Calculated properties

PBEsol predicts that a neutral Rh vacancy (site 4 of 4) in Ti2Rh9Cu (P4/mmm) (48-atom cell) has a density of states within about 0.4 eV of the Fermi level of 0.953 states/eV per atom.